Computed values

crystal; space group; functional; formation energy referenced to the R3c phases of Ag3NO3Se and Ag3NO3S [meV per atom]
Ag6N2O6SeS; R3; AM05; 1.861